Calculated properties

gas-phase reaction Zr(NMe2)4(OH2) → Zr(NMe2)4 + H2O by PBE0-D3(BJ) (remark: not checked against measurements) => BDE at 298 K 28.0 kJ mol⁻¹, reaction entropy at a temperature of 298 K and a pressure of 1 bar 141 J/(mol K)